Computed values

HSE06 ΔSCF on r²SCAN+rVV10 geometries run on dried amorphous SiO2, with strained, exposed Si and 1.4 free OH per nm², surface O atom (bonded to Si, and to Si of the adsorbate; 0.8 Å below the adsorbate-free surface's top heavy atom) beside reacted Si(nPr)Cl3 (split into C3H7Cl2Si (on O) and Cl (on Si)), coverage 0.69 per nm² (remark: its lab check passed, but had no case like this; one small patch, and a learned potential made the glass; the surface is metastable, as it has a lower form; other products may be lower) finished: EB(O 1s) (adsorbate-free surface E_vac = 0, calibrated to one experimental line) = 537.97 eV, O 1s core-level shift with respect to the substrate line = -0.18 eV